Calculated properties

formula & space group & system & theory & remark & result \\
\hline
TaNbVN3 & P-6 & S substituting for N, 16.7% S & DFT (PBEsol) & - & density of electronic states g(E) within roughly 0.4 eV on either side of the Fermi level 0.400 states/eV per atom \\
Ge3Si13 & P1 & P substituting for Si (site 4 of 13), 1 in 26 & r2SCAN meta-GGA & - & calculated widest band gap in the vicinity of the Fermi level 0.516 eV; calculated HOMO-LUMO energy gap ΔE$_{HL}$ 0.000 eV \\
rhombohedral ordered InP$_{0.5}$As$_{0.5}$ & R3m, No. 160 & neutral P$_{As}$, 28-atom cell, chemical potentials of the pure elements & DFT (PBE) & - & formation enthalpy 0.0 eV \\
monoclinic SnGe$_{3}$Si$_{2}$N$_{8}$ & Pm, No. 6 & neutral Sn$_{Ge}$ (site 3 of 3), 28-atom cell, chemical potentials of the pure elements & DFT (PBE) & doubtful: it includes the strain energy of another functional's geometry & formation enthalpy 1.9 eV \\